Formula & Symmetry & System & observed & Theory & Remark & Result \\
\hline
orthorhombic HfZrMo$_{2}$N$_{4}$ & Pmm2 & - & - & r2SCAN meta-GGA & - & a 2.996 Å; lattice constant b 5.566 Å; unit-cell parameter c 5.207 Å; density 9.898 g/cm³; average distance from each atom to its closest neighbor 2.208 Å \\
AlB3As4 & Imm2 & at 1.5 GPa & - & r2SCAN+D3(BJ) & - & a 3.495 Å; lattice constant b 24.48 Å; unit-cell parameter c 5.793 Å; density 4.811 g/cm³; average distance from each atom to its closest neighbor 2.074 Å; minimum first-shell coordination distance d$_{min}$ of As 1.898 Å \\
tetragonal AlIn$_{2}$GaAs$_{4}$ & P$\bar{4}$2m & - & - & r2SCAN meta-GGA & - & a 5.875 Å; unit-cell parameter c 5.912 Å; density 5.095 g/cm³; average distance from each atom to its closest neighbor 2.514 Å; minimum first-shell coordination distance d$_{min}$ of Al 2.477 Å; maximum distance from Al to its first-shell neighbors 2.477 Å \\
NaBaCeSbO₆ & F4̄3m, No. 216 & -0.5% [111] uniaxial strain & - & DFT (PBEsol) & - & a 8.389 Å; density 5.831 g/cm³; mean transverse strain ε$_{trans}$ 0.221 % \\
CaF2-type CoSi$_{2}$ & - & at 6 GPa & CoSi2 (cubic, Fm-3m) at ambient pressure: density = 4.9 g/cm³ (298 K); CoSi2 (fluorite, Fm-3m) at ambient pressure: a = 5.36 Å (298 K) & r2SCAN meta-GGA & - & a 5.264 Å; density 5.243 g/cm³; average distance from each atom to its closest neighbor 2.279 Å; minimum first-shell coordination distance d$_{min}$ of Co 2.279 Å; maximum distance from Co to its first-shell neighbors 2.279 Å; ΔV/V$_{0}$ -2.793 % \\
cubic YTi$_{4}$Cu$_{3}$O$_{12}$ & Im$\bar{3}$ & -0.8% uniaxial strain along [111] & - & DFT (PBE) & - & a 7.465 Å; density 5.294 g/cm³; average distance from each atom to its closest neighbor 2.008 Å; minimum first-shell coordination distance d$_{min}$ of Cu 2.007 Å; maximum distance from Cu to its first-shell neighbors 2.024 Å; mean transverse strain ε$_{trans}$ 0.252 % \\
PtSTe & - & sheet & - & DFT (PBEsol) & doubtful & a 3.627 Å; vertical height h between the lowest and highest atoms 2.929 Å \\
rhombohedral InAlO$_{3}$ & R32 & +3% uniaxial strain along [1-100] & - & DFT (PBEsol) & - & a 5.294 Å; unit-cell parameter c 13.52 Å; density 5.888 g/cm³; average distance from each atom to its closest neighbor 1.966 Å; minimum first-shell coordination distance d$_{min}$ of O 1.905 Å; maximum distance from O to its first-shell neighbors 2.102 Å \\